## L12 InPt₃ in #221
r2SCAN results
average Bader volume per Pt atom: 17.3 Å³
average Bader volume per In atom: 12.7 Å³

## Tb7FeI12 in R-3
r2SCAN+rVV10 results
average Bader volume per Tb atom: 19.2 Å³
average Bader volume per Fe atom: 29.5 Å³
average Bader volume per I atom: 46.8 Å³

## CdMg₃I₈ in #166
r2SCAN+rVV10 results
average Bader volume per Mg atom: 6.5 Å³
average Bader volume per Cd atom: 18.3 Å³
average Bader volume per I atom: 47.3 Å³

## AuTi₁₀Sb₅ in #97
r2SCAN results
average Bader volume per Ti atom: 12.7 Å³
average Bader volume per Au atom: 25.7 Å³
average Bader volume per Sb atom: 28.0 Å³

## ThAgCsTe₃ in #63
r2SCAN+rVV10 results
average Bader volume per Cs atom: 38.6 Å³
average Bader volume per Ag atom: 23.2 Å³
average Bader volume per Th atom: 23.6 Å³
average Bader volume per Te atom: 45.1 Å³

## Pd₁₂Y₂As₇ in #147
r2SCAN results
average Bader volume per Y atom: 15.8 Å³
average Bader volume per Pd atom: 17.0 Å³
average Bader volume per As atom: 17.0 Å³

## C₁₄H₁₄O₃S in #2
r2SCAN+rVV10 results
average Bader volume per C atom: 9.8 Å³
average Bader volume per H atom: 6.3 Å³
average Bader volume per O atom: 18.2 Å³
average Bader volume per S atom: 6.8 Å³

## Pd₃CaB in #11
r2SCAN results
average Bader volume per Ca atom: 12.2 Å³
average Bader volume per Pd atom: 19.4 Å³
average Bader volume per B atom: 7.6 Å³

## Co₃Hf₇ in #186
r2SCAN results
average Bader volume per Hf atom: 17.5 Å³
average Bader volume per Co atom: 20.9 Å³

## MgLa₆Si₂ in #71
r2SCAN results
average Bader volume per La atom: 32.1 Å³
average Bader volume per Mg atom: 34.2 Å³
average Bader volume per Si atom: 31.0 Å³

## Ag6Al5 in P-1
r2SCAN results
average Bader volume per Ag atom: 19.7 Å³
average Bader volume per Al atom: 12.5 Å³

## Sn₄In₂Zn₂Ba₃ in #164
r2SCAN results
average Bader volume per Ba atom: 30.1 Å³
average Bader volume per Zn atom: 24.6 Å³
average Bader volume per In atom: 29.0 Å³
average Bader volume per Sn atom: 40.0 Å³

## InCuLa in #189
r2SCAN results
average Bader volume per La atom: 23.8 Å³
average Bader volume per Cu atom: 20.7 Å³
average Bader volume per In atom: 26.1 Å³

## CuIrY₂ in #123
r2SCAN results
average Bader volume per Y atom: 15.0 Å³
average Bader volume per Ir atom: 29.2 Å³
average Bader volume per Cu atom: 21.7 Å³

## LaSeCl in #62
r2SCAN+rVV10 results
average Bader volume per La atom: 20.5 Å³
average Bader volume per Se atom: 31.6 Å³
average Bader volume per Cl atom: 23.1 Å³

## Al₇Ni₂Y₃ in #166
r2SCAN results
average Bader volume per Y atom: 16.6 Å³
average Bader volume per Ni atom: 24.7 Å³
average Bader volume per Al atom: 16.6 Å³